DFT results

B₂F₄ (space group P2₁/c, no. 14) by r²SCAN+rVV10 => calculated minimum direct band gap 5.58 eV
SrCaBN2F (space group R3m) by hybrid DFT (HSE06) => calculated energy gap 3.6 eV
Cd6(OH)S5Cl (space group P21/m) by HSE06+D3 => calculated energy gap 2.3 eV
AlLaSrBaO₅ (space group P4/nmm, no. 129) by hybrid DFT (HSE06) => average volume per atom 14 Å3/atom
Pb₂SbF₇ (space group Fmm2, no. 42) by DFT (r2SCAN) => average volume per atom 16 Å3/atom
Ti4Sb7Se17 (space group P1) by r²SCAN+D4 => density 5.15 g/cm^3, energy relative to the most stable decomposition products 55 meV atom⁻¹, electronic density of states at the Fermi level N(EF) 0.17 per eV per atom
CuSrSb (space group P6₃/mmc, no. 194) by DFT (r2SCAN) => magnetic moment per atom 0.0 Bohr magnetons per atom
SnMgK₂O₄ (100) (space group I4̄, no. 82) by DFT (r2SCAN) (remark: on (100), next to K and O) => H₂ dissociated-state energy with the fragments next to each other (r2SCAN meta-GGA) 0.08 eV
LaSr₄AsSe₄ (space group I4/m, no. 87) by r²SCAN+rVV10 => incompressibility 50 GPa
OsPrSi (space group Pnma, no. 62) by DFT (r2SCAN) => average volume per atom 19 Å3/atom
WLa₂O₆ (space group P2₁2₁2₁, no. 19) by DFT (r2SCAN) => incompressibility 113 GPa
Al₂CdSiP₄ (space group Pmn2₁, no. 31) by hybrid DFT (HSE06) => calculated minimum direct band gap 2.64 eV, calculated band gap in the presence of spin-orbit coupling 2.41 eV
V₂Mg₆O₉ (space group P3̄1m, no. 162) by r²SCAN+U => incompressibility 164 GPa
NiCo₅Sc₂B (space group I4mm, no. 107), interstitial H atom by DFT (r2SCAN) => binding energy Eb of one inserted H atom 0.27 eV, relaxation volume Ω_rel of an interstitial hydrogen atom 1.5 Å3, difference in total cell magnetic moment (with minus without one interstitial H atom) -0.86 Bohr magnetons, net moment loss −ΔM on addition of one H atom 0.86 Bohr magnetons
AlNi₂KGe (space group P4/nmm, no. 129) by r²SCAN+rVV10 => calculated energy gap 0.0 eV
Zr₂N₂Te (space group P4₂/nmc, no. 137), elements: metals by DFT (r2SCAN) (remark: another defect is cheaper) => minimum anti-site pair energy 9.98 eV
Co₂Se₃ (space group Pbcn, no. 60) by optB88-vdW => density 7.19 g/cm^3, energy relative to the most stable decomposition products 19 meV atom⁻¹, electronic density of states at the Fermi level N(EF) 0.38 per eV per atom
LiCsSe (space group P4/nmm, no. 129) by r²SCAN+rVV10 => formation energy from the elements -1.4 eV atom⁻¹
OsRu₃Zr₂Si₂ (100) (space group Pn3̄m, no. 224) by DFT (r2SCAN) => work function 3.7 eV
PbSbF7 (space group P-1), metal: Li by DFT (r2SCAN) => reductive stability limit versus lithium metal 3.79 V, theoretical Li capacity of the first reduction plateau 39 mAh/g
GaIrNiSrGe (space group P4/nmm, no. 129) by DFT (r2SCAN) => formation energy from the elements -0.6 eV atom⁻¹
HfCr₂InK₂Se₈ (space group C2/m, no. 12) by DFT (r2SCAN) => magnetic moment per atom 0.0 Bohr magnetons per atom
Ti₁₆N₁₇ (space group P1̄, no. 2) by r²SCAN+rVV10 => formation energy from the elements -2.0 eV atom⁻¹
anatase TiO2 (space group I41/amd) by DFT (r2SCAN) => magnetic moment per atom 0.0 Bohr magnetons per atom
AlGa₃Te₄ (space group P3m1, no. 156) by r²SCAN+rVV10 => density 5.05 g/cm^3, energy relative to the most stable decomposition products 5 meV atom⁻¹, cohesion energy 3.27 eV atom⁻¹
AlPdNiGe₂ (space group P3m1, no. 156) by DFT (r2SCAN) => formation energy from the elements -0.2 eV atom⁻¹
zinc-blende BP (110) by r²SCAN+rVV10 => E_surf 2.3 J/m^2
GaIn₂N₃ (space group Cmc2₁, no. 36), neutral Ga vacancy, under gallium-rich conditions by DFT (r2SCAN) => energy of formation 6.7 eV
CdHg₃S₄ (space group I4̄2m, no. 121) by r²SCANh => calculated energy gap 0.7 eV
Pt₂Pd₂Ni (space group P4/mmm, no. 123) by DFT (r2SCAN) => highest magnetic moment on any atom 1.06 Bohr magnetons, net magnetization 0.41 T, magnitude of the spin polarization at the Fermi level 60 %, energy of the lowest non-ferromagnetic order relative to the ferromagnetic state 44 meV per magnetic atom
Y₃SrO₅ (space group Cmcm, no. 63) by r²SCAN+rVV10 => incompressibility 135 GPa
CuGdGe₂₄Si₃₂BP₅ (space group P1, no. 1) by hybrid DFT (HSE06) => calculated energy gap 0.4 eV